* VCu3Ru5 (Imm2, No. 44): r2SCAN+D3(BJ)-ATM (remark: doubtful: it includes the strain energy of another functional's geometry) energy of mixing from VRu8 and VCu8 in the I4/mmm structure 25.01 meV/atom